Calculated properties

Calculations on Ga2Pd4YCa (space group P-6m2) with r2SCAN meta-GGA yield an Y 4d electron count per atom (filled states) of 1.9, a barycentre of the filled part of the Y 4d band referenced to the Fermi energy of -2.71 eV, a Pd 4d electron count per atom (filled states) of 9.4, a barycentre of the filled part of the Pd 4d band referenced to the Fermi energy of -3.30 eV, a Ga 4s electron count per atom (filled states) of 1.3 and a barycentre of the filled part of the Ga 4s band referenced to the Fermi energy of -6.68 eV.
With r2SCAN meta-GGA, we obtain for Mg2Ca2Ba (space group P4/mbm) a Ba 5p electron count per atom (filled states) of 6.0 and a barycentre of the filled part of the Ba 5p band referenced to the Fermi energy of -14.39 eV.
Calculations on La3Au2Zn4 (space group C2/m) with r2SCAN meta-GGA yield a Zn 3d electron count per atom (filled states) of 9.9 and a barycentre of the filled part of the Zn 3d band referenced to the Fermi energy of -7.41 eV.
With r2SCAN meta-GGA, we obtain for ZrBiAgS4 (space group Imma) an Ag 4d electron count per atom (filled states) of 9.8, a barycentre of the filled part of the Ag 4d band referenced to the valence band edge Ev of -3.08 eV, a Bi 6s electron count per atom (filled states) of 2.0, a barycentre of the filled part of the Bi 6s band referenced to the valence band edge Ev of -10.03 eV, a Bi 6p electron count per atom (filled states) of 2.1 and a Zr 4d electron count per atom (filled states) of 2.5.
With r2SCAN meta-GGA, we obtain for GdRaF5 (space group C2/c) a Gd 5d electron count per atom (filled states) of 1.0, a barycentre of the filled part of the Gd 5d band referenced to the valence band edge Ev of -2.15 eV, a Gd 4f electron count per atom (filled states) of 7.1, a barycentre of the filled part of the Gd 4f band referenced to the valence band edge Ev of -0.68 eV, a F 2p electron count per atom (filled states) of 5.7 and a barycentre of the filled part of the F 2p band referenced to the valence band edge Ev of -1.35 eV.
Calculations on AuLaSi2 (space group Cmcm) with r2SCAN meta-GGA yield a Si 3p electron count per atom (filled states) of 2.9 and a barycentre of the filled part of the Si 3p band referenced to the Fermi energy of -3.85 eV.
Calculations on Sr2NBr (strontium nitride bromide) (space group R-3m) with r2SCAN meta-GGA yield a N 2p electron count per atom (filled states) of 4.9, a barycentre of the filled part of the N 2p band referenced to the valence band edge Ev of -0.31 eV, a Br 4p electron count per atom (filled states) of 5.7 and a barycentre of the filled part of the Br 4p band referenced to the valence band edge Ev of -4.17 eV.
Calculations on Rh2Zr2Y (space group I4/mmm) with r2SCAN meta-GGA yield an Y 4d electron count per atom (filled states) of 1.8, a barycentre of the filled part of the Y 4d band referenced to the Fermi energy of -1.81 eV, a Zr 4d electron count per atom (filled states) of 3.0, a barycentre of the filled part of the Zr 4d band referenced to the Fermi energy of -2.10 eV, a Rh 4d electron count per atom (filled states) of 8.3 and a barycentre of the filled part of the Rh 4d band referenced to the Fermi energy of -2.92 eV.
With r2SCAN meta-GGA, we obtain for Na6O5AsI (space group F-43m) an As 4s electron count per atom (filled states) of 0.5, a barycentre of the filled part of the As 4s band referenced to the valence band edge Ev of -8.81 eV, an As 4p electron count per atom (filled states) of 1.2, a barycentre of the filled part of the As 4p band referenced to the valence band edge Ev of -5.28 eV, an O 2p electron count per atom (filled states) of 5.2 and a barycentre of the filled part of the O 2p band referenced to the valence band edge Ev of -2.41 eV.
With r2SCAN meta-GGA, we obtain for Zn3LaP3 (space group P6_3/mmc) a La 5d electron count per atom (filled states) of 2.1, a La 4f electron count per atom (filled states) of 0.2, a barycentre of the filled part of the La 4f band referenced to the valence band edge Ev of -2.00 eV, a Zn 3d electron count per atom (filled states) of 10, a barycentre of the filled part of the Zn 3d band referenced to the valence band edge Ev of -7.28 eV and a P 3p electron count per atom (filled states) of 4.4.
Calculations on Al2CuPt2CrTi2 (space group P-4m2) with r2SCAN meta-GGA yield a Cu 3d electron count per atom (filled states) of 9.7, a barycentre of the filled part of the Cu 3d band referenced to the Fermi energy of -3.61 eV, an Al 3p electron count per atom (filled states) of 2.6 and a barycentre of the filled part of the Al 3p band referenced to the Fermi energy of -3.85 eV.
Calculations on Na2KCsI4 (space group P2/m) with r2SCAN+rVV10 yield a Cs 5p electron count per atom (filled states) of 6.0, a barycentre of the filled part of the Cs 5p band referenced to the valence band edge Ev of -6.98 eV, a K 3p electron count per atom (filled states) of 6.0, a barycentre of the filled part of the K 3p band referenced to the valence band edge Ev of -12.68 eV, an I 5p electron count per atom (filled states) of 5.7 and a barycentre of the filled part of the I 5p band referenced to the valence band edge Ev of -0.73 eV.
With r2SCAN+rVV10, we obtain for NpTlGeSe3 (space group P2_1/m) a Ge 4s electron count per atom (filled states) of 1.7, a barycentre of the filled part of the Ge 4s band referenced to the valence band edge Ev of -8.00 eV, a Ge 4p electron count per atom (filled states) of 2.1, a Se 4p electron count per atom (filled states) of 4.4 and a barycentre of the filled part of the Se 4p band referenced to the valence band edge Ev of -3.17 eV.
Calculations on 6R-lead iodide (space group R-3m) with r2SCAN+rVV10 yield a Pb 6s electron count per atom (filled states) of 2.0, a barycentre of the filled part of the Pb 6s band referenced to the valence band edge Ev of -6.92 eV, a Pb 6p electron count per atom (filled states) of 1.6, an I 5p electron count per atom (filled states) of 5.3 and a barycentre of the filled part of the I 5p band referenced to the valence band edge Ev of -1.57 eV.
With r2SCAN meta-GGA, we obtain for VNiGa2 (space group P4/mmm) a Ga 4p electron count per atom (filled states) of 2.4 and a barycentre of the filled part of the Ga 4p band referenced to the Fermi energy of -4.32 eV.
With r2SCAN+U, we obtain for K3MnO4 (potassium hypomanganate) (space group I-42m) a K 3p electron count per atom (filled states) of 5.9, a barycentre of the filled part of the K 3p band referenced to the valence band edge Ev of -13.18 eV, a Mn 3d electron count per atom (filled states) of 4.8, a barycentre of the filled part of the Mn 3d band referenced to the valence band edge Ev of -4.21 eV, an O 2p electron count per atom (filled states) of 5.0 and a barycentre of the filled part of the O 2p band referenced to the valence band edge Ev of -2.67 eV.
Calculations on Sr3Ni2In3 (space group Cmcm) with r2SCAN meta-GGA yield a Ni 3d electron count per atom (filled states) of 9.0, a barycentre of the filled part of the Ni 3d band referenced to the Fermi energy of -1.37 eV, an In 5s electron count per atom (filled states) of 1.5, a barycentre of the filled part of the In 5s band referenced to the Fermi energy of -5.40 eV, an In 5p electron count per atom (filled states) of 2.7 and a barycentre of the filled part of the In 5p band referenced to the Fermi energy of -1.79 eV.
With r2SCAN+U+rVV10, we obtain for C2H18CoN2O12S2 (space group P-1) a C 2p electron count per atom (filled states) of 2.9, a barycentre of the filled part of the C 2p band referenced to the valence band edge Ev of -5.57 eV, a S 3p electron count per atom (filled states) of 1.2, a barycentre of the filled part of the S 3p band referenced to the valence band edge Ev of -6.53 eV, an O 2p electron count per atom (filled states) of 5.0 and a barycentre of the filled part of the O 2p band referenced to the valence band edge Ev of -3.75 eV.
With r2SCAN+rVV10, we obtain for C2H7I3N2O2 (space group P21/c) a N 2p electron count per atom (filled states) of 3.7, a barycentre of the filled part of the N 2p band referenced to the valence band edge Ev of -7.49 eV, an I 5p electron count per atom (filled states) of 5.2 and a barycentre of the filled part of the I 5p band referenced to the valence band edge Ev of -1.25 eV.
With r2SCAN meta-GGA, we obtain for ScVAu4 (space group P4/mmm) a Sc 3d electron count per atom (filled states) of 1.9, a barycentre of the filled part of the Sc 3d band referenced to the Fermi energy of -2.83 eV, a V 3d electron count per atom (filled states) of 3.9, a barycentre of the filled part of the V 3d band referenced to the Fermi energy of -1.44 eV, an Au 5d electron count per atom (filled states) of 9.6 and a barycentre of the filled part of the Au 5d band referenced to the Fermi energy of -4.96 eV.
With r2SCAN+rVV10, we obtain for CoTaS4 (space group Pmn21) a Co 3d electron count per atom (filled states) of 7.6, a barycentre of the filled part of the Co 3d band referenced to the valence band edge Ev of -2.02 eV, a Ta 5d electron count per atom (filled states) of 3.7, a S 3p electron count per atom (filled states) of 4.4 and a barycentre of the filled part of the S 3p band referenced to the valence band edge Ev of -3.43 eV.
With r2SCAN+rVV10, we obtain for NbCs5O4F2 (space group Amm2) a F 2p electron count per atom (filled states) of 5.8 and a barycentre of the filled part of the F 2p band referenced to the valence band edge Ev of -1.71 eV.
With r2SCAN meta-GGA, we obtain for Sr3MgZn2 (space group P4/mmm) a Zn 3d electron count per atom (filled states) of 10 and a barycentre of the filled part of the Zn 3d band referenced to the Fermi energy of -7.15 eV.
With r2SCAN+rVV10, we obtain for KEuGeSe4 (space group P21/m) a K 3p electron count per atom (filled states) of 6.0, a barycentre of the filled part of the K 3p band referenced to the Fermi energy of -13.80 eV, a Eu 5d electron count per atom (filled states) of 1.5, a Eu 4f electron count per atom (filled states) of 6.6, a barycentre of the filled part of the Eu 4f band referenced to the Fermi energy of -0.48 eV and a Ge 4s electron count per atom (filled states) of 1.2.
With r2SCAN meta-GGA, we obtain for PdCu2Ga3 (space group Pmc21) a Ga 4p electron count per atom (filled states) of 2.2 and a barycentre of the filled part of the Ga 4p band referenced to the Fermi energy of -4.15 eV.
With r2SCAN meta-GGA, we obtain for TcCa2NaH6 (space group Fm-3m) a Tc 4d electron count per atom (filled states) of 6.8, a barycentre of the filled part of the Tc 4d band referenced to the valence band edge Ev of -0.99 eV, a H 1s electron count per atom (filled states) of 1.4 and a barycentre of the filled part of the H 1s band referenced to the valence band edge Ev of -3.95 eV.
With r2SCAN meta-GGA, we obtain for AlPd12Cr3 (space group P4/mmm) a Cr 3d electron count per atom (filled states) of 4.8, a barycentre of the filled part of the Cr 3d band referenced to the Fermi energy of -1.83 eV, a Pd 4d electron count per atom (filled states) of 9.3, a barycentre of the filled part of the Pd 4d band referenced to the Fermi energy of -2.83 eV, an Al 3p electron count per atom (filled states) of 1.9 and a barycentre of the filled part of the Al 3p band referenced to the Fermi energy of -4.01 eV.
With r2SCAN meta-GGA, we obtain for AlIn3Y5 (space group P6_3/mcm) an Y 4d electron count per atom (filled states) of 2.0, a barycentre of the filled part of the Y 4d band referenced to the Fermi energy of -1.59 eV, an In 5s electron count per atom (filled states) of 1.2, a barycentre of the filled part of the In 5s band referenced to the Fermi energy of -5.57 eV, an In 5p electron count per atom (filled states) of 2.4 and a barycentre of the filled part of the In 5p band referenced to the Fermi energy of -1.58 eV.
Calculations on Pt2YSr (space group P4/mmm) with r2SCAN meta-GGA yield an Y 4d electron count per atom (filled states) of 2.1, a barycentre of the filled part of the Y 4d band referenced to the Fermi energy of -3.20 eV, a Pt 5d electron count per atom (filled states) of 9.2 and a barycentre of the filled part of the Pt 5d band referenced to the Fermi energy of -3.08 eV.
Calculations on C7H19Cl2CuN3 (space group P-1) with r2SCAN+rVV10 yield a C 2p electron count per atom (filled states) of 3.0, a barycentre of the filled part of the C 2p band referenced to the valence band edge Ev of -5.61 eV, a Cl 3p electron count per atom (filled states) of 5.7 and a barycentre of the filled part of the Cl 3p band referenced to the valence band edge Ev of -1.75 eV.
Calculations on PtAu2In2Bi2 (space group C2/m) with r2SCAN+rVV10 yield a Pt 5d electron count per atom (filled states) of 9.0, a barycentre of the filled part of the Pt 5d band referenced to the Fermi energy of -3.54 eV, an Au 5d electron count per atom (filled states) of 9.6, a barycentre of the filled part of the Au 5d band referenced to the Fermi energy of -4.96 eV, an In 5s electron count per atom (filled states) of 1.4 and a barycentre of the filled part of the In 5s band referenced to the Fermi energy of -5.43 eV.
Calculations on Ba3Si4As6 (space group P2_1/m) with r2SCAN+rVV10 yield a Ba 5p electron count per atom (filled states) of 6.0, a barycentre of the filled part of the Ba 5p band referenced to the valence band edge Ev of -13.62 eV, a Si 3p electron count per atom (filled states) of 2.5, an As 4s electron count per atom (filled states) of 1.7, a barycentre of the filled part of the As 4s band referenced to the valence band edge Ev of -10.42 eV and an As 4p electron count per atom (filled states) of 4.1.